[RPBE] O diffusion along the coincidence interface of Cu(001) with TiN(001), matched at 13:9 surface cells, rotated by 33.7°, TiN strained by 1.5% and 1.5% (remark: the same calculation in r2SCAN missed its lab check; an idealized interface): migration barrier of the interstitial O (along [110]) = 0.90 eV, migration barrier of the interstitial O (along [-110]) = 0.90 eV